| Compound | Symmetry | System | Method | Remark | Result |
|---|---|---|---|---|---|
| F6FeLi | R-3 | - | PBEsol0 | - | volume 11.6 Å^3/atom |
| Ti3Os | Immm | - | optB88-vdW | - | calculated band gap Eg 0.00 eV |
| AlCd4InPt2 | P-6m2 | - | HSE06 hybrid DFT | - | formation energy from the elements -0.46 eV atom⁻¹ |
| Al3AsIn2N4 | R3m | - | r2SCAN meta-GGA | - | crystal density 5.079 g/cm³; average distance from each atom to its closest neighbor 2.024 angstrom; length of lattice vector a 3.160 angstrom; unit-cell parameter c 50.07 angstrom; average distance from the N site to its 4 nearest neighbors 1.977 angstrom |
| AlLaO3 | P2_1/m | - | r2SCAN meta-GGA | - | Debye temperature ΘD from the average sound velocity 479.1 K |
| Cu2PbS2Se | Imm2 | - | PET-MAD-S 1.6 (machine-learned potential) | - | formation energy from the elements -0.32 eV atom⁻¹ |
| BeCo3Ta2 | R-3m | constrained to the Ta2BeNb3 lattice | PBEsol+SOC | - | magnetic moment 0.87 Bohr magnetons per atom |
| CGaSc2Zr | P4/mmm | constrained to the Sc2TiGaC lattice | BEEF-vdW | - | calculated band gap Eg 0.00 eV |
| ilmenite-type CaO3Pb | - | - | DFT (PBEsol) | - | formation energy from the elements -1.84 eV atom⁻¹ |
| Na2Ni3Se4 | Fmmm | - | r²SCAN+rVV10 | - | formation energy from the elements -0.60 eV atom⁻¹ |
| Al3Bi2GaSb2 | Fmm2 | uniaxially strained by -1% along [010] | DFT (PBEsol) | without LO-TO splitting | highest phonon wavenumber at q = 0 (without LO–TO splitting) 316 cm-1 |
| Pb5S2Se3 | I4/mmm | +3% biaxial strain in (001), no Poisson relaxation | mBEEF | - | E_strained − E_unstrained 18.30 meV/atom; average in-plane normal stress (+ tensile, − compressive) 3.292 GPa |